First-principles data

According to TASK, a single oxygen vacancy with an added NH unit near the amorphous SiO2/amorphous InGaZnO4 heterointerface (0.7 Å into the a-InGaZnO4 from interface 2) (remark: one site in one model; the glass itself may hold the carrier; the same calculation in HSE06 missed its lab check) has a +2/0 trap level above the valence band edge of amorphous InGaZnO4 of 0.17 eV.